First-principles data

Task: estimate the r2SCAN result for BaCaSe6 in Amm2, orthorhombic.
Answer: mean separation ⟨d⟩ between calcium and its 10 closest neighbors 3.342 Å

Task: estimate the r2SCAN result for Ba2CaMgN8 in C2, monoclinic.
Answer: mean separation ⟨d⟩ between calcium and its 10 closest neighbors 2.663 Å and mean separation ⟨d⟩ between magnesium and its 10 closest neighbors 2.729 Å